Calculated properties

initially clean Al(100) after adsorption of 12.6 Br atoms per nm² (surface unit cell of 1.27 nm²) was studied in r²SCAN+rVV10 (remark: a rebuilt layer, which a real surface needn't reach; from a provisional projection), where its baseline mean ICOHP per surviving Al–Al back bond, prior to modification, surface Al that goes on to bond 1 added Br equals -1.92 eV and its bond-averaged ICOHP for intact back bonds from surface Al with 1 added Br to neighboring Al, after modification equals -2.18 eV.